## a-In-Ga-O (cation ratio In:Ga = 2:1), O atom (bonded to 2 In and 1 Ga; 3.87 Å from the defect) at an O vacancy (charge 0; the missing O was bonded to 2 In and 1 Ga; nearest metals In at 1.9 Å, In at 2.1 Å, Ga at 2.2 Å, In at 3.6 Å and In at 3.6 Å)
r2SCAN results
remark: such values missed their lab check; a learned potential made the glass; it may ionize in a larger cell
C_Q(¹⁷O): 3.72 MHz
electric-field-gradient (EFG) asymmetry η: 0.62

## amorphous In-Ga oxide (In:Ga = 1:5), O atom (bonded to 2 In and 1 Ga; to 1 In and 2 Ga without the defect; 3.38 Å from the defect) at an O vacancy (charge +2; the missing O was bonded to 2 Ga; nearest metals Ga at 2.7 Å, Ga at 2.7 Å, Ga at 2.9 Å, Ga at 2.9 Å and Ga at 3.4 Å)
r2SCAN results
remark: such values missed their lab check; a learned potential made the glass; includes a lasting rearrangement of the glass; the sign means little, as η is near 1
C_Q(¹⁷O): 3.79 MHz
electric-field-gradient (EFG) asymmetry η: 0.93

## amorphous In-Ga-Zn oxide (In:Ga:Zn = 3:1:2), O atom (bonded to 2 In, 1 Ga and 1 Zn; 3.49 Å from the defect) at an O vacancy (charge 0; the missing O was bonded to 4 In; nearest metals In at 2.0 Å, In at 2.1 Å, In at 2.2 Å, In at 2.6 Å and Ga at 3.5 Å)
LAK on r2SCAN geometries results
remark: such values missed their lab check; a learned potential made the glass; includes a lasting rearrangement of the glass
C_Q(¹⁷O): 2.21 MHz

## a-In-Ga-O (cation ratio In:Ga = 1:1), O atom (bonded to 2 In and 1 Ga; 2.60 Å from the defect) at an O vacancy with one H 3.0 Å away (charge +1; as H on metal; the missing O was bonded to 2 In and 2 Ga; the metals nearest to the vacant site are In at 2.2 Å, Ga at 2.4 Å, Ga at 2.4 Å, In at 2.8 Å and Ga at 3.4 Å)
r2SCAN results
remark: such values missed their lab check; a learned potential made the glass
C_Q(¹⁷O): 5.68 MHz
electric-field-gradient (EFG) asymmetry η: 0.08

## a-In-Zn-O (cation ratio In:Zn = 1:5), O atom (bonded to 4 Zn; 2.70 Å from the defect) at an O vacancy holding one H (charge -1; as H on metal; the missing O was bonded to 2 In and 1 Zn; nearest metals In at 1.7 Å, Zn at 1.8 Å, In at 2.6 Å, Zn at 2.8 Å and In at 3.0 Å)
r2SCAN results
remark: such values missed their lab check; a learned potential made the glass; it may ionize in a larger cell; metals trap two of the electrons, and in HSE06 such forms are almost never as stable as charge +1; the sign means little, as η is near 1
C_Q(¹⁷O): -1.91 MHz
electric-field-gradient (EFG) asymmetry η: 0.93

## a-Ga-Zn-O (cation ratio Ga:Zn = 2:1), O atom (bonded to 2 Ga and 1 Zn; 3.17 Å from the defect) at an O vacancy (charge +2; the missing O was bonded to 3 Ga; nearest metals Ga at 2.0 Å, Ga at 2.5 Å, Ga at 3.1 Å, Ga at 3.5 Å and Ga at 3.5 Å)
HSE06 on r2SCAN geometries results
remark: such values missed their lab check; a learned potential made the glass
C_Q(¹⁷O): 5.44 MHz

## amorphous InGaZnO_x (In/Ga/Zn molar ratio 2/3/1), O atom (bonded to 3 Ga; 3.62 Å from the defect) at an O vacancy holding one H (charge +1; as H on metal; the missing O was bonded to 1 In, 1 Ga and 1 Zn; nearest metals In at 1.7 Å, Zn at 2.1 Å, Ga at 2.4 Å, In at 3.2 Å and In at 3.4 Å)
HSE06 on r2SCAN geometries results
remark: such values missed their lab check; a learned potential made the glass; includes a lasting rearrangement of the glass
C_Q(¹⁷O): 6.22 MHz

## a-In-Ga-O (cation ratio In:Ga = 1:2), O atom (bonded to 2 In and 1 Ga; 3.09 Å from the defect) at interstitial H (charge -1; as a hydroxyl; nearest metals Ga at 2.4 Å, In at 2.8 Å, Ga at 2.9 Å, Ga at 3.1 Å and Ga at 3.4 Å)
HSE06 on r2SCAN geometries results
remark: such values missed their lab check; a learned potential made the glass; metals trap two of the electrons, and in HSE06 such forms are almost never as stable as charge +1
C_Q(¹⁷O): 6.49 MHz

## amorphous form of In₂O₃, O atom (bonded to 3 In; 3.75 Å from the defect) at interstitial H (charge -1; as a hydroxyl; nearest metals In at 2.5 Å, In at 2.6 Å, In at 2.6 Å, In at 2.7 Å and In at 3.0 Å)
LAK on r2SCAN geometries results
remark: such values missed their lab check; a learned potential made the glass; it may ionize in a larger cell; metals trap two of the electrons, and in HSE06 such forms are almost never as stable as charge +1; includes a lasting rearrangement of the glass
C_Q(¹⁷O): 4.92 MHz

## a-In-Zn-O (cation ratio In:Zn = 2:1), O atom (bonded to 3 In and 1 Zn; 2.81 Å from the defect) at interstitial H (charge -1; as a hydroxyl; nearest metals Zn at 2.5 Å, In at 2.5 Å, Zn at 2.5 Å, In at 2.9 Å and Zn at 3.1 Å)
LAK on r2SCAN geometries results
remark: such values missed their lab check; a learned potential made the glass; it may ionize in a larger cell; metals trap two of the electrons, and in HSE06 such forms are almost never as stable as charge +1
C_Q(¹⁷O): 3.08 MHz

## a-In-Zn-O (cation ratio In:Zn = 1:3), O atom (bonded to 1 In and 3 Zn; 2.90 Å from the defect) at an O vacancy (charge +2; the missing O was bonded to 1 In and 3 Zn; nearest metals Zn at 2.4 Å, In at 2.4 Å, Zn at 2.5 Å, Zn at 2.7 Å and Zn at 2.9 Å)
r2SCAN results
remark: such values missed their lab check; a learned potential made the glass
C_Q(¹⁷O): 3.31 MHz
electric-field-gradient (EFG) asymmetry η: 0.47

## a-Ga-Zn-O (cation ratio Ga:Zn = 1:2), O atom (bonded to 1 Ga and 3 Zn; 3.86 Å from the defect) at an O vacancy (charge 0; the missing O was bonded to 1 Ga and 3 Zn; nearest metals Zn at 1.4 Å, Zn at 1.8 Å, Zn at 1.8 Å, Ga at 3.2 Å and Zn at 3.2 Å)
HSE06 on r2SCAN geometries results
remark: such values missed their lab check; a learned potential made the glass; includes a lasting rearrangement of the glass
C_Q(¹⁷O): 1.32 MHz

## amorphous InGaZnO_x (In/Ga/Zn molar ratio 3/2/1), O atom (bonded to 2 In and 1 Ga; 3.98 Å from the defect) at interstitial H (charge -1; as H on metal; nearest metals In at 1.8 Å, Ga at 2.5 Å, Zn at 2.7 Å, In at 3.0 Å and Ga at 3.1 Å)
r2SCAN results
remark: such values missed their lab check; a learned potential made the glass; usually not the lowest form at this charge
C_Q(¹⁷O): 3.53 MHz
electric-field-gradient (EFG) asymmetry η: 0.86

## amorphous Ga-Zn oxide (Ga:Zn = 1:5), O atom (bonded to 3 Zn at 1.91 to 1.95 Å), defect-free, quenched sample 7
r2SCAN results
remark: such values missed their lab check; a learned potential made the glass
C_Q(¹⁷O): 2.53 MHz
electric-field-gradient (EFG) asymmetry η: 0.76

## a-Ga-Zn-O (cation ratio Ga:Zn = 5:1), O atom (bonded to 3 Ga; 3.70 Å from the defect) at interstitial H (charge -1; as a hydroxyl; nearest metals Ga at 2.4 Å, Zn at 2.5 Å, Zn at 2.5 Å, Ga at 2.6 Å and Ga at 2.7 Å)
LAK on r2SCAN geometries results
remark: such values missed their lab check; a learned potential made the glass; metals trap two of the electrons; includes a lasting rearrangement of the glass
C_Q(¹⁷O): 4.95 MHz

## amorphous In-Ga-Zn oxide (In:Ga:Zn = 1:3:6), O atom (bonded to 1 Ga and 2 Zn at 1.85 to 1.91 Å), defect-free, quenched sample 6
r2SCAN results
remark: such values missed their lab check; a learned potential made the glass
C_Q(¹⁷O): -3.16 MHz
electric-field-gradient (EFG) asymmetry η: 0.73

## amorphous InGaZnO_x (In/Ga/Zn molar ratio 3/1/1), O atom (bonded to 2 In and 2 Zn; to 3 In and 1 Zn without the defect; 3.79 Å from the defect) at an O vacancy (charge +2; the missing O was bonded to 3 In; nearest metals In at 2.4 Å, In at 2.5 Å, In at 3.0 Å, Zn at 3.1 Å and In at 3.2 Å)
LAK on r2SCAN geometries results
remark: such values missed their lab check; a learned potential made the glass
C_Q(¹⁷O): 1.77 MHz

## a-Ga-Zn-O (cation ratio Ga:Zn = 1:1), O atom (bonded to 2 Ga and 1 Zn; 2.96 Å from the defect) at an O vacancy (charge 0; the missing O was bonded to 1 Ga and 3 Zn; nearest metals Zn at 1.6 Å, Ga at 1.6 Å, Zn at 1.8 Å, Ga at 3.0 Å and Zn at 3.0 Å)
r2SCAN results
remark: such values missed their lab check; a learned potential made the glass
C_Q(¹⁷O): 6.29 MHz
electric-field-gradient (EFG) asymmetry η: 0.51

## a-In-Zn-O (cation ratio In:Zn = 1:2), O atom (bonded to 2 In and 2 Zn at 2.00 to 2.17 Å), quenched structure 4, no defects
r2SCAN results
remark: such values missed their lab check; a learned potential made the glass
C_Q(¹⁷O): -3.95 MHz
electric-field-gradient (EFG) asymmetry η: 0.29

## a-In-Zn-O (cation ratio In:Zn = 5:1), O atom (bonded to 3 In and 1 Zn at 1.89 to 2.23 Å), quenched structure 5, no defects
HSE06 on r2SCAN geometries results
remark: such values missed their lab check; a learned potential made the glass
C_Q(¹⁷O): -1.87 MHz

## amorphous InGaZnO_x (In/Ga/Zn molar ratio 2/1/3), O atom (bonded to 3 In and 1 Zn; 2.71 Å from the defect) at an O vacancy holding one H (charge -1; as H on metal; the missing O was bonded to 3 In and 1 Zn; nearest metals In at 2.0 Å, In at 2.1 Å, Zn at 2.4 Å, Zn at 3.2 Å and Zn at 3.2 Å)
HSE06 on r2SCAN geometries results
remark: such values missed their lab check; a learned potential made the glass; it may ionize in a larger cell; metals trap two of the electrons, and in HSE06 such forms are almost never as stable as charge +1; includes a lasting rearrangement of the glass
C_Q(¹⁷O): 2.84 MHz

## a-In-Ga-O (cation ratio In:Ga = 3:1), O atom (bonded to 4 In; 3.28 Å from the defect) at an O vacancy holding one H (charge +1; as H on metal; the missing O was bonded to 4 In; nearest metals In at 2.2 Å, In at 2.3 Å, In at 2.3 Å, In at 2.4 Å and In at 3.6 Å)
HSE06 on r2SCAN geometries results
remark: such values missed their lab check; a learned potential made the glass
C_Q(¹⁷O): -2.99 MHz

## amorphous InGaZnO_x (In/Ga/Zn molar ratio 4/1/1), O atom (bonded to 3 In and 1 Zn; 3.64 Å from the defect) at an O vacancy (charge +2; the missing O was bonded to 4 In; nearest metals In at 2.2 Å, In at 2.5 Å, In at 2.5 Å, In at 2.6 Å and In at 3.1 Å)
HSE06 on r2SCAN geometries results
remark: such values missed their lab check; a learned potential made the glass
C_Q(¹⁷O): -2.73 MHz

## amorphous In-Ga-Zn oxide (In:Ga:Zn = 5:1:6), O atom (bonded to 2 In and 2 Zn; 2.38 Å from the defect) at interstitial H (charge -1; as H on metal; nearest metals Zn at 1.6 Å, Zn at 1.9 Å, In at 2.0 Å, Zn at 2.2 Å and In at 3.4 Å)
r2SCAN results
remark: such values missed their lab check; a learned potential made the glass; usually not the lowest form at this charge
C_Q(¹⁷O): -2.76 MHz
electric-field-gradient (EFG) asymmetry η: 0.59

## amorphous InGaZnO_x (In/Ga/Zn molar ratio 1/3/2), O atom (bonded to 1 In, 1 Ga and 1 Zn; 3.74 Å from the defect) at interstitial H (charge -1; as H on metal; nearest metals Ga at 1.8 Å, In at 1.9 Å, Ga at 3.1 Å, Ga at 3.3 Å and Ga at 3.3 Å)
r2SCAN results
remark: such values missed their lab check; a learned potential made the glass; usually not the lowest form at this charge; includes a lasting rearrangement of the glass
C_Q(¹⁷O): -5.34 MHz
electric-field-gradient (EFG) asymmetry η: 0.87

## amorphous InGaZnO_x (In/Ga/Zn molar ratio 1/1/4), O atom (bonded to 1 In and 3 Zn at 1.92 to 2.30 Å), quenched structure 5, no defects
HSE06 on r2SCAN geometries results
remark: such values missed their lab check; a learned potential made the glass
C_Q(¹⁷O): -2.05 MHz

## amorphous InGaZnO_x (In/Ga/Zn molar ratio 1/4/1), O atom (bonded to 3 Ga; 2.99 Å from the defect) at interstitial H (charge -1; as H on metal; nearest metals Ga at 1.6 Å, Zn at 2.7 Å, Ga at 3.1 Å, Ga at 3.2 Å and Zn at 3.3 Å)
LAK on r2SCAN geometries results
remark: such values missed their lab check; a learned potential made the glass; usually not the lowest form at this charge
C_Q(¹⁷O): 4.62 MHz

## reduced-density amorphous InGaZnO₄ (ρ = 5.24 g cm⁻³), O atom (bonded to 2 In and 1 Zn; 3.96 Å from the defect) at interstitial H (charge +1; as a hydroxyl; nearest metals Ga at 2.4 Å, Ga at 2.6 Å, In at 2.8 Å, In at 3.1 Å and Zn at 3.3 Å)
LAK on r2SCAN geometries results
remark: such values missed their lab check; a learned potential made the glass; includes a lasting rearrangement of the glass
C_Q(¹⁷O): 5.29 MHz

## amorphous InGaZnO_x (In/Ga/Zn molar ratio 1/2/1), O atom (bonded to 2 In and 1 Ga; to 3 In without the defect; 2.54 Å from the defect) at an O vacancy holding one H (charge -1; as H on metal; the missing O was bonded to 1 In and 2 Ga; nearest metals Ga at 1.9 Å, Ga at 1.9 Å, Zn at 3.0 Å, Ga at 3.1 Å and Ga at 3.2 Å)
r2SCAN results
remark: such values missed their lab check; a learned potential made the glass; it may ionize in a larger cell; metals trap two of the electrons, and in HSE06 such forms are almost never as stable as charge +1; includes a lasting rearrangement of the glass
C_Q(¹⁷O): -5.89 MHz
electric-field-gradient (EFG) asymmetry η: 0.83

## amorphous InGaZnO_x (In/Ga/Zn molar ratio 1/1/2), O atom (bonded to 1 In, 1 Ga and 2 Zn; 3.87 Å from the defect) at interstitial H (charge +1; as a hydroxyl; nearest metals Zn at 2.4 Å, Zn at 2.6 Å, Ga at 2.6 Å, In at 2.8 Å and Ga at 2.8 Å)
LAK on r2SCAN geometries results
remark: such values missed their lab check; a learned potential made the glass
C_Q(¹⁷O): 3.11 MHz

## amorphous In-Ga-Zn oxide (In:Ga:Zn = 5:1:3), O atom (bonded to 4 In and 1 Zn at 2.03 to 2.49 Å), defect-free, quenched sample 6
HSE06 on r2SCAN geometries results
remark: such values missed their lab check; a learned potential made the glass
C_Q(¹⁷O): -2.10 MHz

## amorphous InGaZnO_x (In/Ga/Zn molar ratio 2/1/2), O atom (bonded to 2 In and 1 Zn at 1.92 to 2.07 Å), quenched structure 7, no defects
r2SCAN results
remark: such values missed their lab check; a learned potential made the glass
C_Q(¹⁷O): 5.57 MHz
electric-field-gradient (EFG) asymmetry η: 0.19